First-principles data

At the PET-MAD-S 1.6 (machine-learned potential) level, ordered Zr0.5Ti0.5Si [Cmmm] shows a formation enthalpy of -0.51 eV per atom.